Simulation summary

According to r2SCAN+rVV10, Gd2 Hg1 Ir1 [Fm-3m, cubic] has a formation energy from the elements of -0.62 eV atom⁻¹.